Cs$_{2}$AgBi [Cmcm, orthorhombic] by PET-MAD-S 1.6 (machine-learned potential) => heat of formation -0.4 eV atom⁻¹
PbFCl-type BaFBr by PBEsol => electron band mass 0.51 mₑ
ordered In$_{0.5}$Ga$_{0.5}$P$_{0.5}$As$_{0.5}$ [P$\bar{4}$m2, tetragonal], 2/2 SL by PBEsol => Debye temperature Θ$_{D}$ from the average sound velocity 309.4 K
ordered In$_{0.5}$Ga$_{0.5}$Se, 2D sheet by PBE+D3(BJ)+SOC (remark: doubtful: it includes the strain energy of another functional's geometry) => heat of formation -0.4 eV atom⁻¹
Cr$_{2}$Se$_{2}$Te, 2D sheet by rev-vdW-DF2 (remark: doubtful) => ionisation energy 5.4 eV
MoTe$_{2}$, 2D sheet, bilayer, 180° twist, Te on top of Mo by rev-vdW-DF2 => ionisation energy 5.0 eV
WSeS [P-3m1], 2 + 2 superlattice by r2SCAN+D3(BJ) => static dielectric constant ε$_{0}$ 11
CdZnSSe [R3m] by PET-OMAD-S (machine-learned potential) => cell volume per atom 24 Å3/atom